Calculated properties

When (111)-oriented polar orthorhombic ZrO2 (space group Pca2_1) between short-circuited (0001)-oriented ruthenium electrodes (6 cation planes thick, hcp Ru strained to fit the film, abrupt single-domain model, polarization counted from cubic fluorite, with 1/2 O removed and 1/2 N added for each outermost cation at its top interface, polarized away from the top interface) is calculated with RPBE on r²SCAN+rVV10 geometries (remark: not checked against measurements), the n-type Schottky barrier shift at the top interface with respect to the stoichiometric case is -0.08 eV.
We ran PBEsol on r²SCAN+rVV10 geometries on a shorted Hf0.5Zr0.5O2-based FeCAP (Pca21 phase, (001) orientation) with CoSi2(001) electrodes terminated by silicon (8 cation planes thick, ordered alloy, fluorite-type CoSi2 strained to fit the film, abrupt single-domain model, polarization counted from cubic fluorite, with 1/2 O added and 1/2 H added for each outermost cation at its top interface, polarized away from the top interface) (remark: not checked against measurements; the electrode is strained by up to 5.1%; an electrode reconstructed) and found that its n-type Schottky barrier shift at the top interface with respect to the stoichiometric case is 0.75 eV.
We ran TASK on r²SCAN+rVV10 geometries on (001)-oriented polar orthorhombic HfO2 (space group Pca2_1) between short-circuited (110)-oriented molybdenum electrodes (8 cation planes thick, bcc Mo strained to fit the film, abrupt single-domain model, polarization counted from cubic fluorite, with 1 O removed for each outermost cation at its top interface, polarized away from the top interface) (remark: not checked against measurements) and found that its n-type Schottky barrier shift at the top interface with respect to the stoichiometric case is -0.31 eV.
When a shorted FeCAP made of (001)-oriented Pca21 ZrO2 and (111)-oriented, titanium-terminated TiN electrodes (8 cation planes thick, rock-salt TiN strained to fit the film, abrupt single-domain model, polarization counted from cubic fluorite, with 1/2 H added for each outermost cation at its top interface, polarized toward the top interface) is calculated with TASK on r²SCAN+rVV10 geometries (remark: not checked against measurements; a band edge is near the Fermi level in r2SCAN+rVV10, so carriers may spill into the film in the reference capacitor; electrons in the film probably pin an interface's barrier in the reference capacitor), the n-type Schottky barrier shift at the top interface with respect to the stoichiometric case is 0.65 eV.
When (001)-oriented polar orthorhombic ZrO2 (space group Pca2_1) between short-circuited (110)-oriented molybdenum electrodes (8 cation planes thick, bcc Mo strained to fit the film, abrupt single-domain model, polarization counted from cubic fluorite, with 1/2 H added for each outermost cation at its top interface, polarized away from the top interface) is calculated with r²SCAN+rVV10 (remark: not checked against measurements), the n-type Schottky barrier shift at the top interface with respect to the stoichiometric case is 0.14 eV.
When a shorted FeCAP made of (001)-oriented Pca21 Hf0.5Zr0.5O2 and (111)-oriented, titanium-terminated TiN electrodes (8 cation planes thick, ordered alloy, rock-salt TiN strained to fit the film, abrupt single-domain model, polarization counted from cubic fluorite, with La in place of all the outermost cations and 1/2 O removed for each outermost cation at its top interface, polarized away from the top interface) is calculated with PBEsol on r²SCAN+rVV10 geometries (remark: not checked against measurements; the film became distorted at an interface; the reference film became distorted at an interface), the n-type Schottky barrier shift at the top interface with respect to the stoichiometric case is 0.82 eV.
We ran r²SCAN+rVV10 on a shorted capacitor of polar (Pca21) HfO2 (111) between Ru(0001) electrodes (6 cation planes thick, hcp Ru strained to fit the film, abrupt single-domain model, polarization counted from cubic fluorite, with 1/2 O removed and 1/2 N added for each outermost cation at its top interface, polarized away from the top interface) (remark: not checked against measurements) and found that its n-type Schottky barrier shift at the top interface with respect to the stoichiometric case is -0.10 eV.
When a shorted FeCAP made of (001)-oriented Pca21 Hf0.5Zr0.5O2 and (100)-oriented, oxygen-terminated IrO2 electrodes (8 cation planes thick, ordered alloy, rutile IrO2 strained to fit the film, abrupt single-domain model, polarization counted from cubic fluorite, with 1/2 O added and 1/2 H added for each outermost cation at its top interface, polarized toward the top interface) is calculated with r²SCAN+rVV10 (remark: not checked against measurements; sensitive to spin; the reference film became distorted at an interface), the n-type Schottky barrier shift at the top interface with respect to the stoichiometric case is 1.95 eV.
We ran LDA on r²SCAN+rVV10 geometries on (111)-oriented polar orthorhombic Hf0.5Zr0.5O2 (space group Pca2_1) between short-circuited (0001)-oriented ruthenium electrodes (6 cation planes thick, ordered alloy, hcp Ru strained to fit the film, abrupt single-domain model, polarization counted from cubic fluorite, with Ge in place of all the outermost cations at its top interface, polarized away from the top interface) (remark: not checked against measurements) and found that its n-type Schottky barrier shift at the top interface with respect to the stoichiometric case is 0.60 eV.
We ran TASK on r²SCAN+rVV10 geometries on a wurtzite Al0.67Sc0.33N(0001) capacitor with short-circuited Pt(111) electrodes (8 cation planes, zigzag-chain alloy, strained fcc platinum electrodes, atomically sharp interfaces, single domain, 1 ML Sc substituting all outermost film cations at the top interface, polarization pointing away from the top electrode) (remark: not checked against measurements) and found that its n-type Schottky barrier shift at the top interface with respect to the stoichiometric case is 0.42 eV.
When an MFM capacitor at 0 V (ferroelectric: Pca21 Hf0.5Zr0.5O2 (111), both electrodes: Ir (111)) (6 cation planes thick, ordered alloy, fcc Ir strained to fit the film, abrupt single-domain model, polarization counted from cubic fluorite, with 1 O removed for each outermost cation at its top interface, polarized away from the top interface) is calculated with TASK on r²SCAN+rVV10 geometries (remark: not checked against measurements), the n-type Schottky barrier shift at the top interface with respect to the stoichiometric case is -0.64 eV.
We ran RPBE on r²SCAN+rVV10 geometries on an MFM capacitor at 0 V (ferroelectric: Pca21 Hf0.5Zr0.5O2 (111), both electrodes: Pt (111)) (6 cation planes thick, ordered alloy, fcc Pt strained to fit the film, abrupt single-domain model, polarization counted from cubic fluorite, with Al in place of all the outermost cations and 1/2 O removed for each outermost cation at its top interface, polarized away from the top interface) (remark: not checked against measurements; an electrode reconstructed; an electrode reconstructed in the reference capacitor) and found that its n-type Schottky barrier shift at the top interface with respect to the stoichiometric case is 0.01 eV.
We ran RPBE on r²SCAN+rVV10 geometries on a shorted SrRuO3(001)/BaTiO3(001)/SrRuO3(001) MFM stack (tetragonal P4mm ferroelectric, RuO2 electrode termination) (17 cation planes thick, ending in BaO, cubic perovskite SrRuO3 strained to fit the film, abrupt single-domain model, with La in place of all the outermost cations at its top interface, polarized away from the top interface, reached by spontaneous reversal from the opposite polarity) (remark: not checked against measurements; sensitive to spin; a band edge is near the Fermi level in r2SCAN+rVV10, so carriers may spill into the film; sensitive to spin in the reference capacitor) and found that its shift of the top interface's electron barrier from the stoichiometric interface's (with the stoichiometric capacitor polarized the opposite way) is 0.11 eV.
When a shorted FeCAP made of (001)-oriented Pca21 Hf0.5Zr0.5O2 and (111)-oriented, tantalum-terminated TaN electrodes (8 cation planes thick, ordered alloy, rock-salt TaN strained to fit the film, abrupt single-domain model, polarization counted from cubic fluorite, with 1/2 O removed and 1/2 F added for each outermost cation at its top interface, polarized toward the top interface) is calculated with r²SCAN+rVV10 (remark: not checked against measurements; an electrode reconstructed; an electrode reconstructed in the reference capacitor), the n-type Schottky barrier shift at the top interface with respect to the stoichiometric case is -0.28 eV.
When a wurtzite AlN(0001) capacitor with short-circuited Pt(111) electrodes (8 cation planes thick, fcc Pt strained to fit the film, abrupt single-domain model, with 1/3 N added for each outermost cation at its top interface, polarized toward the top interface) is calculated with LDA on r²SCAN+rVV10 geometries (remark: not checked against measurements; an electrode reconstructed; an electrode reconstructed in the reference capacitor), the n-type Schottky barrier shift at the top interface with respect to the stoichiometric case is -0.39 eV.